rhombohedral CNNbTa in R3m, (11-20) face, thickness t = 6.3 Å
functional: GGA-PBE
mean distance to the nearest neighbour: 2.093 Å
distance between the film's outermost nuclei: 4.784 Å
shortest distance between two atoms: 2.028 Å

monoclinic O5SbTa in Pm
functional: PBE0
calculated band gap: 3.90 eV

orthorhombic As3Ga5P2 in Imm2, (100) face, thickness t = 7.9 Å
functional: PBEsol+D3
ionization energy: 5.15 eV

orthorhombic Pb5SSe4 in Immm, (010) face, thickness t = 9.3 Å
functional: GGA-PBE
surface energy: 0.21 J/m2

MgLa2TiO6 in R-3, (11-20) surface, 11.1 Å film
functional: GGA-PBEsol
mean distance to the nearest neighbour: 2.017 Å
distance between the film's outermost nuclei: 10.21 Å
shortest distance between two atoms: 1.819 Å

orthorhombic MoSi8W3 in Cmmm, (010) face, thickness t = 3.9 Å
functional: GGA-PBE
surface energy: 2.34 J/m2

stannite CdCu2Se4Sn in I-42m, neutral Se-on-Cu antisite, 32-site supercell, all Δμ = 0 relative to the elemental phases
functional: GGA-PBEsol
formation energy: 1.50 eV

Al4PAsSb2 in R3m, Ge substituting for P, 1 in 4
functional: GGA-PBE
substitution energy: 1.40 eV